TM run on triclinic MoMnTa₈ (space group No. 2) finished: density of states within about 0.2 eV of the Fermi level = 0.920 states/eV per atom
HSE06 run on Rh2As (space group Fm-3m) finished: density of states within about 0.2 eV of the Fermi level = 0.278 states/eV per atom, mean Fermi velocity = 9.988 10⁵ m/s
LAK run on Ru2CuAl (space group Fm-3m) finished: density of states within about 0.2 eV of the Fermi level = 1.158 states/eV per atom, mean Fermi velocity = 3.704 10⁵ m/s
vdW-DF2 run on MoRu4Co (space group R3), +1.6% biaxial strain in the (0001) plane finished: density of states within about 0.2 eV of the Fermi level = 1.227 states/eV per atom